Q: What does SOGGA give for Be<sub>2</sub>SSe (P-4m2) (at 4.5 GPa)?
A: The volume is 14.7 A^3/atom.

Q: What does mBEEF give for Ta<sub>2</sub>HfB<sub>6</sub> (P6/mmm)?
A: The volume is 9.2 A^3/atom.